At the rev-vdW-DF2 level, Ta(HBr)NBr3* dissociation into TaNBr3* + HBr* on the nitrogen-terminated (10-11) surface of ε-TaN (remark: the saddle has no imaginary mode on a rigid slab) shows a Ta-Br distance in the transition state (breaking bond) of 3.32 Å, a net Bader charge on the adsorbate in the transition state of -1.10 e and a zero-point correction to the forward barrier of -0.01 eV.